the bond-breaking step NH3* → NH2* + hydrogen adatom on ruthenium (0001) with a preadsorbed CH density of 9.8 nm⁻² (surface cell area 1.02 nm²) was studied in optB88-vdW//rev-vdW-DF2 (remark: not checked against measurements), where its reaction energy at infinite separation of the adsorbed species equals -0.04 eV.
the Ir(CH2CHCH2)(CO)3 + O → Ir(CH2CCH2)(CO)3 + OH reaction with all species adsorbed on Ir(111) was studied in r2SCAN+rVV10//rev-vdW-DF2 (remark: this method puts whole depositions too far uphill; a bond is so stretched that an adsorbate may be little more than its pieces; a ligand is bound by another atom than usual), where its reaction energy at infinite separation of the adsorbed species equals -0.03 eV.
Within RPBE//rev-vdW-DF2, the reaction acac* + CH3OH* → Hacac* + CH3O* on Mo(110) (Hacac: acetylacetone (enol), acac: acetylacetonate) (remark: not checked against measurements) is found to have a reaction energy at infinite separation of the adsorbed species of -0.03 eV.
the surface step NH2* + O* ⟶ NH* + OH* on Al3Ti(110) terminated by Al was studied in rev-vdW-DF2 (remark: not checked against measurements), where its reaction energy at infinite separation of the adsorbed species equals 0.56 eV.
The reaction Mo(CO)5* + H2 → Mo(CO)4(H2)* + CO on amorphous Si3N4 with 4.3 NH2 and 4.3 NH per nm², carrying the product of Mo(CO)6 → Mo(CO)5* + CO (1.16 nm² cell) was studied in rev-vdW-DF2//r2SCAN+rVV10 (remark: not checked against measurements; its edge-sharing tetrahedra may be unusually reactive; one patch of a glass that a learned potential made; the slab has a lower form), where its energy of the adsorbed products relative to the separated reactants equals 0.90 eV, its ΔE, separated reactants → separated products equals 1.11 eV and its reaction energy for desorption of the gaseous product equals 0.21 eV.
the reaction ZnCl2* → ZnCl* + Cl* on Cu(111) was studied in RPBE//rev-vdW-DF2 (remark: this method puts whole depositions too far uphill), where its reaction energy at infinite separation of the adsorbed species equals -0.49 eV.
the reaction CH3NH2* → CH3* + NH2* on Si-terminated C49-TiSi2(021) (axes a < c < b) was studied in optB88-vdW//rev-vdW-DF2 (remark: not checked against measurements), where its reaction energy at infinite separation of the adsorbed species equals -1.66 eV.
Within rev-vdW-DF2//r2SCAN+rVV10, the reaction Hf(MeCp)2Me(OMe) → C14H19HfO* + H* (by C-H scission; Hf(MeCp)2Me(OMe) = methoxo(methyl)bis(methylcyclopentadienyl)hafnium) at a full inhibitor layer of acetylacetone (enol) (bound by Hacac → C5H7O2* + ½ H2; 2.7 per nm²) on bare W(110) slab (1.48 nm² supercell) (remark: not checked against measurements) is found to have an energy of the adsorbed products relative to the separated reactants of 0.38 eV.
the loss of the Cl ligand (Al(acac)Cl* → Al(acac)* + Cl*) over Al/Sc-terminated Al3Sc(111) (acac: acetylacetonate) was studied in optB88-vdW//rev-vdW-DF2 (remark: this method puts whole depositions too far uphill), where its reaction energy at infinite separation of the adsorbed species equals 0.18 eV.
Within r2SCAN+rVV10, the etch step (*O)HfF3 + HF(g) + H2O(g) → *OH + HfF4(g) + H2O(g) (HF breaking the last Hf-O back bond, with H2O as the proton's relay; once the site has reacted with 2 HF; Hf in place of the reacting Si atom; the site also has a dative bond to *OH) on α-cristobalite SiO2(101) with 4.9 single silanols per nm² (1.63 nm² cell) (remark: not checked against measurements; the reference surface relaxed to a lower form) is found to have an E(separated products) − E(separated reactants) of 0.94 eV, a rxn energy (sep. reactants → sep. products, best site found) of 0.84 eV, an energy of reaction from infinitely separated reactants to surface-bound products prior to desorption of -1.45 eV and an E(both gaseous products desorbed) − E(both adsorbed) of 2.39 eV.
SiI2CH3* → SiICH3* + I* on the Si-terminated tetragonal WSi2(112) surface was studied in RPBE//rev-vdW-DF2 (remark: not checked against measurements), where its reaction energy at infinite separation of the adsorbed species equals -0.37 eV.
the reaction Mo(CH3C(CH2)(CH3)N)* → Mo* + CH3C(CH2)(CH3)N* on Mo/N-terminated β-Mo2N(001) was studied in optB88-vdW//rev-vdW-DF2 (remark: this method puts whole depositions too far uphill), where its reaction energy at infinite separation of the adsorbed species equals 0.26 eV.
Within RPBE//rev-vdW-DF2, the reaction Si2H6* → 2 SiH3* on Si-terminated tetragonal MoSi2(112) precovered with 7.3 O per nm² (surface cell area 1.24 nm²) (remark: not checked against measurements; the surface itself rearranges; the layer rearranges into a lower form than its reference; the layer has a lower arrangement that the search missed; may include a further rebuilding of the surface) is found to have a reaction energy at infinite separation of the adsorbed species of -1.64 eV.
Within r2SCAN+rVV10//rev-vdW-DF2, COOH* dissociation to COH* + O* at the (111) surface of platinum (remark: not checked against measurements) is found to have a reaction energy at infinite separation of the adsorbed species of 0.44 eV.
Within ωB97M-V//r2SCAN+rVV10, the reaction O-H* + ZrCl4 → O-ZrCl3* + HCl (first ligand exchange) on hydroxylated β-Ga2O3(010), with 5.8 terminal OH and 5.8 bridging OH per nm² (1.37 nm² cell) (remark: not checked against measurements; other bonds change too) is found to have an energy of reaction between isolated reactants and isolated products of -1.61 eV, an E_rxn with the gaseous product still adsorbed, relative to the separated reactants of -2.02 eV and an energy cost of desorbing the gaseous product from the surface of 0.41 eV.
The etch step (*Si)3Si(OH) + HCl(g) → (*Si)3SiCl + H2O(g) (HCl replacing OH) on OH-terminated Si(111) (one OH per top-layer Si) (1.15 nm² surface cell) was studied in RPBE//r2SCAN+rVV10 (remark: not checked against measurements), where its E(separated products) − E(separated reactants) equals -0.13 eV, its energy of reaction from infinitely separated reactants to surface-bound products prior to desorption equals 0.21 eV and its energy required to desorb the volatile reaction product equals -0.34 eV.
Within RPBE//rev-vdW-DF2, the CHNH* → CH* + NH* step on ruthenium/silicon-terminated CsCl-type RuSi(110) (remark: not checked against measurements) is found to have a reaction energy at infinite separation of the adsorbed species of 0.25 eV.
Within rev-vdW-DF2, splitting of (CH3)2NNH2* into N(CH3)2* + NH2* on the mixed nitrogen/titanium-terminated TiN(100) surface (remark: not checked against measurements) is found to have a reaction energy at infinite separation of the adsorbed species of -1.31 eV.
Within r2SCAN+rVV10//rev-vdW-DF2, the reaction Ni(iPr-amd)* → Ni* + iPr-amd* on Al/Ni-terminated NiAl(110) (iPr-amd: N,N'-diisopropylacetamidinate) (remark: this method puts whole depositions too far uphill) is found to have a reaction energy at infinite separation of the adsorbed species of 0.37 eV.
The etch step (*C)3SiH + F(g) → (*C)3Si• + HF(g) (F• taking H) on (0001)-oriented 4H-SiC in which every outermost silicon atom carries one hydrogen atom (0.98 nm² surface cell) was studied in HSE06-D3(BJ)//r2SCAN+rVV10 with a ωB97M-V cluster correction (remark: not checked against measurements; on the hexagonally stacked one of this polytype's two terraces), where its E(separated products) − E(separated reactants) equals -1.81 eV, its energy of reaction from infinitely separated reactants to surface-bound products prior to desorption equals -1.93 eV and its energy required to desorb the volatile reaction product equals 0.13 eV.
Within rev-vdW-DF2, SiCl3I* → SiCl3* + I* on Si-terminated HfSi(210) (b < c < a) (remark: not checked against measurements; an adsorbate has partly split) is found to have a reaction energy at infinite separation of the adsorbed species of -0.93 eV.
The etch step *AlBr + *Br → AlBr2(g) (the Al is an adatom, and takes Br from the terrace) on Br-covered Al(111) (3.6 Br atoms per nm² on the terrace) (1.10 nm² surface cell) was studied in rev-vdW-DF2//r2SCAN+rVV10 (remark: not checked against measurements; another form of the site takes a further ligand with no barrier), where its ΔE to the adsorbed final state, prior to desorption equals -0.38 eV.
Within r2SCAN+rVV10, the etch step *AlF + *F → AlF2(g) (the Al is an adatom, and takes F from the terrace) on RuAl(110), terrace coverage 9.0 F/nm² (1.00 nm² surface cell) (remark: not checked against measurements; its electronic state is in doubt; r2SCAN+rVV10's magnetism here may be an artefact; the open-shell product is less sure) is found to have an energy of reaction with the products at infinite separation of 2.72 eV and a desorption energy of the gaseous reaction product of 3.07 eV.
OSiO* dissociation to SiO* + O* at the (211) surface of rhodium was studied in rev-vdW-DF2 (remark: not checked against measurements), where its reaction energy at infinite separation of the adsorbed species equals 0.27 eV.
Within rev-vdW-DF2 on r2SCAN+rVV10 geometries, the reaction Hf-O + HF → Hf-F + H-O of one molecule with one Hf-O bond in vitreous HfO2 (mean of representative bonds, n = 3) (remark: the same calculation in r2SCAN+rVV10 missed its lab check on reaction energies; a learned potential made the glass; the search is unsure in glasses with a metal; many such bonds gave no path; at some sites the attacked bond doesn't fully break) is found to have a reaction energy ΔE referenced to the isolated molecule and the bare glass, negative if favorable of 0.14 eV.
Within optB88-vdW//r2SCAN+rVV10, the reaction [C6H6N]* + MoO2Cl2 → Cl* + [C6H6N]MoO2Cl at a full inhibitor layer of aniline (bound by aniline + OH* → C6H6N* + H2O; 3.9 per nm²), less one molecule per cell, on amorphous Ta2O5 surface with an OH density of 4.7 nm⁻² (1.27 nm² supercell) (remark: not checked against measurements; in the adsorbed product the ligand only bridges to the surface; one patch of a glass that a learned potential made; the slab has a lower form) is found to have an energy of the adsorbed products relative to the separated reactants of -0.56 eV.
the reaction CH4* → CH3* + H* on N-terminated ε-TaN(10-11) was studied in rev-vdW-DF2 (remark: not checked against measurements), where its reaction energy at infinite separation of the adsorbed species equals -0.82 eV.
Within r2SCAN+rVV10//rev-vdW-DF2, CH3CHCH2* -> CH2CHCH2* + H* on PtSi(011) with Si termination, in the b < a < c setting (remark: not checked against measurements) is found to have a reaction energy at infinite separation of the adsorbed species of -0.19 eV.
Within rev-vdW-DF2, Ta(CH3CH(CH2)CH3)I4* → Ta(CH3C(CH2)CH3)I4* + H* on the Al-terminated Al3Ta(110) surface (remark: this method puts whole depositions too far uphill) is found to have a reaction energy at infinite separation of the adsorbed species of 0.74 eV.